Calculations on W6AlSi [Pm-3] with SevenNet-l3i5 (machine-learned potential) yield a volume of 15.7 Å³ per atom.
Calculations on Zr4C3N [R-3m] (-0.75% biaxial strain in the (0001) plane) with vdW-DF2 yield a volume of 13.5 Å³ per atom.